crystal, symmetry, system, functional, remark, result
SnW2MoS8, P-6m2, "As substituting for S (site 2 of 4), 1 in 24", rev-vdW-DF2, doubtful: it includes the strain energy of another functional's geometry, substitution energy 1.97 eV
Mn2ZrGe2, -, "(100) film, about 8 Å thick (on the ordered crystal's own axes)", DFT-PBEsol, -, electron work function 4.45 eV